Calculated properties

CdPbBr2I2 (space group C2/m, no. 12), freestanding sheet, 4 layers thick
functional: rVV10
VBM depth below vacuum: 6.49 eV

Au2BrI (space group P42cm, no. 101), freestanding sheet, 1L nanosheet
functional: optB88-vdW
remark: doubtful
VBM depth below vacuum: 5.11 eV

VTe2 (space group R3m), sheet, 1 layer
functional: DFT (LDA)
VBM depth below vacuum: 5.27 eV

(010)-oriented In2CaSr2As4 surface (space group C2/m, no. 12), t_film = 8.5 Å
functional: HISS
VBM depth below vacuum: 3.90 eV

LiBaP (space group P-6m2), (11-20) surface, 13.1 Å film
functional: WC
VBM depth below vacuum: 2.18 eV

(001)-oriented InKS surface (space group Cmcm, no. 63), t_film = 12.0 Å
functional: DFT (r2SCAN)
VBM depth below vacuum: 3.80 eV

(11-20)-oriented Pd2TeSe6 surface (space group P-31m, no. 162), t_film = 6.7 Å
functional: DFT-PBEsol
VBM depth below vacuum: 5.02 eV

Ca2MnI6 (space group P-31m), sheet, 1 layer
functional: HSEsol
VBM depth below vacuum: 7.06 eV

(100)-oriented TiYGe surface (space group I4/mmm, no. 139), t_film = 4.0 Å
functional: HSE12
VBM depth below vacuum: 3.46 eV

(100)-oriented ZnHg2Te3 surface (space group I-4m2, no. 119), t_film = 11.2 Å
functional: TM
VBM depth below vacuum: 4.94 eV

(010)-oriented CdLiCsO2 surface (space group P-1, no. 2), t_film = 11.2 Å
functional: BLYP+D3(BJ)
VBM depth below vacuum: 3.25 eV

Na5Cl4Br (space group C2/m), (010) surface, 6.0 Å film
functional: HISS
VBM depth below vacuum: 7.22 eV

(101)-oriented Pd2La2O5 surface (space group P42/m, no. 84), t_film = 8.5 Å
functional: DFT (r2SCAN)
VBM depth below vacuum: 4.72 eV

Ga3InSe3S, neutral vacancy on the selenium sublattice (next to 3 Ga) in a sheet, 48-atom simulation cell
functional: DFT (r2SCAN)
remark: doubtful
VBM depth below vacuum: 5.73 eV

SnHfSSe3, freestanding sheet
functional: LAK
VBM depth below vacuum: 6.47 eV

(101)-oriented SnHg2Rb2I4 surface (space group I4/mmm, no. 139), t_film = 12.5 Å
functional: DFT (r2SCAN)
VBM depth below vacuum: 4.61 eV

Hf3PtS8, sheet
functional: r2SCAN+D3(BJ)
VBM depth below vacuum: 6.52 eV

AgScP2Se6 (space group P-31c, no. 163), freestanding sheet, 3 layers thick
functional: rVV10
VBM depth below vacuum: 5.75 eV

alpha-MgCl2 (space group R-3m), sheet, 2 layers
functional: PBEsol+D3
VBM depth below vacuum: 8.15 eV

(010)-oriented Ga3NP2 surface (space group Imm2, no. 44), t_film = 10.9 Å
functional: HSEsol
VBM depth below vacuum: 5.68 eV

(010)-oriented SnPb5S6 surface (space group C2/m, no. 12), t_film = 12.5 Å
functional: DFT (LDA)
VBM depth below vacuum: 4.46 eV

(001)-oriented KBr3 surface (space group P-1, no. 2), t_film = 14.0 Å
functional: N12-SX
VBM depth below vacuum: 6.84 eV

SnZrS3Se (space group Pmn21, no. 31), freestanding sheet, 2 layers thick
functional: HISS+SOC
remark: doubtful
VBM depth below vacuum: 7.14 eV

(010)-oriented InBi2O4F surface (space group C2/m, no. 12), t_film = 8.5 Å
functional: DFT-PBEsol
VBM depth below vacuum: 5.53 eV